MACE-MPA-0 (machine-learned potential) gives titanium-site scandium in MoSi2-type Ti2Pd (1-in-18 replacement) a substitution energy of 0.3 eV.